First-principles data

When tetrakis(dimethylamido)titanium adsorbed on a full inhibitor layer of aniline (bound by aniline + OH* → C6H6N* + H2O; 2.7 per nm²), less one molecule per cell, on a-TiO2 (4.1 OH/nm²) (1.46 nm² surface unit cell) is calculated with optB88-vdW//r²SCAN+rVV10 (remark: not checked against measurements; one patch of a glass that a learned potential made), the ΔE_ads for the molecularly adsorbed state (negative = stable) is -1.72 eV. When bis(ethylcyclopentadienyl)ruthenium adsorbed on a full inhibitor layer of methanethiol (bound by MeSH → CH3S* + ½ H2; 6.3 per nm²), less one molecule per cell, on bare Ru(0001) (1.57 nm² cell) is calculated with optB88-vdW//r²SCAN+rVV10 (remark: not checked against measurements), the ΔE_ads for the molecularly adsorbed state (negative = stable) is -0.93 eV. We ran rev-vdW-DF2//r²SCAN+rVV10 on MoO2Cl2 adsorbed on a full inhibitor layer of 1,2,4-triazole (bound by triazole + NH2* → C2H2N3* + NH3; 3.4 per nm²), less one molecule per cell, on NH2/NH-terminated amorphous Si3N4 (4.3 NH2/nm², 4.3 NH/nm²) (1.16 nm² surface unit cell) (remark: not checked against measurements; one patch of a glass that a learned potential made; the slab has a lower form) and found that its ΔE_ads for the molecularly adsorbed state (negative = stable) is -1.24 eV. When RuO4 adsorbed on a full inhibitor layer of methanethiol (bound by MeSH → CH3S* + ½ H2; 6.1 per nm²) on clean (111) surface of copper (1.48 nm² surface unit cell) is calculated with rev-vdW-DF2//r²SCAN+rVV10 (remark: not checked against measurements; the adsorbed precursor is ionized, so this holds only at about one per cell), the ΔE_ads for the molecularly adsorbed state (negative = stable) is -0.81 eV. When H2 adsorbed on a full inhibitor layer of butyl(dimethylamino)dimethylsilane (bound by SiMe2(nBu)(NMe2) + H* → SiC6H15* + C2H7N; 0.7 per nm²) on methylated amorphous SiO2 (a model of SiOCH), with 2.8 Si-CH3 and 1.4 OH per nm² (1.45 nm² cell) is calculated with HSE06-D3(BJ)//r²SCAN+rVV10 (remark: r2SCAN+rVV10 missed its lab check on layers' densities and losses; one patch of a glass that a learned potential made; the slab may have a lower form), the ΔE_ads for the molecularly adsorbed state (negative = stable) is -0.05 eV. When MoO2Cl2 adsorbed on a full inhibitor layer of bis(dimethylamino)dimethylsilane (bound by SiMe2(NMe2)2 + 2 H* → SiC4H13N* + C2H7N; 2.0 per nm²), less one molecule per cell, on amorphous WO3 with 4.1 OH/nm² (model of the native oxide on W) (1.46 nm² surface unit cell) is calculated with rev-vdW-DF2//r²SCAN+rVV10 (remark: not checked against measurements; one patch of a glass that a learned potential made), the ΔE_ads for the molecularly adsorbed state (negative = stable) is -1.14 eV. When MoF6 adsorbed on a full inhibitor layer of bis(dimethylamino)dimethylsilane (bound by SiMe2(NMe2)2 → SiC4H12N* + C2H6N*; 1.1 per nm²) on clean TiN(100) (1.78 nm² surface unit cell) is calculated with optB88-vdW//r²SCAN+rVV10 (remark: not checked against measurements; its electronic state is in doubt), the ΔE_ads for the molecularly adsorbed state (negative = stable) is -4.56 eV. When MoCl5 adsorbed on a full inhibitor layer of (dimethylamino)trimethylsilane (bound by SiMe3(NMe2) → SiC3H9* + C2H6N*; 0.8 per nm²) on bare a-HfO2 (1.19 nm² surface unit cell) is calculated with optB88-vdW//r²SCAN+rVV10 (remark: not checked against measurements; includes a rearrangement of the surface; one patch of a glass that a learned potential made), the ΔE_ads for the molecularly adsorbed state (negative = stable) is -3.02 eV.